DFT results

Formula, Symmetry, Method, Remark, Lowest zone-centre optic mode frequency (negative when imaginary) [1/cm]
Al2Ag2La, P4/nmm, DFT (PBEsol), -, 66.24
Ni7Fe3, C2/m, EAM (force field), -, 149.2
Pt3La3Ge, P-1, DFT (PBEsol), doubtful: it relaxed to a cell whose proportions differ from the given one's by over 8%, 32.50
Ga2ZnPd2Y, P-3m1, DFT (PBEsol), -, 80.97